DFT results

## SmInO3 (P63cm)
r²SCAN results
largest coupling of a longitudinal thickness vibration: 0.0 %
largest longitudinal piezoelectric strain coefficient: 0.6 pC/N
largest longitudinal piezoelectric stress coefficient: 0.08 C/m²
largest transverse coefficient e31,f of a clamped film: 0.07 C/m²
largest longitudinal piezoelectric voltage coefficient: 5.4 mV m/N
largest harvesting figure e31,f²/ε: 0.0 GPa

## MgInSiSe3 (P-31m)
r2SCAN+rVV10 results
net moment: 0.0 μB per atom